First-principles data

At the r2SCAN level, GeNi3PdSi3 (space group Pm) (-1% biaxial strain in the (100) plane) shows a density of states N(E) averaged over approximately EF ± 0.2 eV of 0.250 states/eV per atom, an energy relative to the unstrained structure of 2.304 meV/atom and an average in-plane stress (tensile positive) of -2.806 GPa.